Sc-Ag-Sn compound Sc$_{2}$Ag$_{3}$Sn$_{3}$ in Pmmm, orthorhombic
functional: r2SCAN
DOS at E$_{F}$: 0.33 per eV per atom